LiFeSiO4 (space group Pc) by r²SCAN+U+rVV10 => theoretical Eg (direct) 3.32 eV
CsCu3O2 (space group P-3m1) by HSE06 under pressure (with r²SCAN's cells and pressures) => derivative of the HSE06 energy gap with respect to ln V 1.22 eV, HSE06 volume deformation potential of the minimum direct band gap -1.30 eV
LiFe4AlO8 (space group R3m) by DFT-r2SCAN => mean atomic volume 10.1 Å³ per atom
Al2CrO4 (space group Imma) by DFT-r2SCAN => net magnetization 0.00 μ_B/atom
4H-barium ruthenate (space group P63/mmc) by DFT-r2SCAN => theoretical density 6.97 g cm⁻³, decomposition energy ΔEd (compound minus competing phases) -29 meV per atom, cohesive energy (E_coh) 5.42 eV atom⁻¹, total density of states (TDOS) at EF 0.33 per eV per atom
NaMnHO (space group I212121) by DFT-r2SCAN => largest altermagnetic splitting between spin-up and spin-down bands 0.31 eV, average AM spin splitting 0.086 eV, stabilization energy of the best altermagnetic state over the best non-altermagnetic state 32.9 meV per magnetic atom
LiTlSe2 (space group P-4m2) by DFT-r2SCAN => mean atomic volume 27.2 Å³ per atom
NaSnSb (space group R3m) by DFT-r2SCAN => ΔHf -0.33 eV atom⁻¹
BaB2Se6 (space group Cmce) by HSEsol => ΔHf -0.69 eV atom⁻¹
LiRu3Si2 (space group I4/mmm) by DFT-r2SCAN => mean atomic volume 12.1 Å³ per atom
BaPb2TeO6 (space group R3) by r²SCANh => theoretical energy gap 3.41 eV
cesium neptunate (Cs2NpO4) (space group I4/mmm) by DFT-r2SCAN => mean atomic volume 20.4 Å³ per atom
Pt5Cu4Sb (space group C2/m) by DFT-r2SCAN => ΔHf -0.13 eV atom⁻¹
NaLu5C2O4 (space group C2/m) by DFT-r2SCAN => theoretical density 10.03 g cm⁻³, decomposition energy ΔEd (compound minus competing phases) 24 meV per atom, cohesive energy (E_coh) 6.47 eV atom⁻¹, total density of states (TDOS) at EF 0.02 per eV per atom
Fe2CoPd (space group Fm-3m) by DFT-PBE => net magnetization 2.00 μ_B/atom
sodium manganese trifluoride (NaMnF3) (space group Fddd) by r²SCAN+U => largest site-resolved magnetic moment 4.27 μ_B, μ_0M_s 0.79 T, lowest energy among non-FM spin configurations, referenced to FM 2 meV per magnetic atom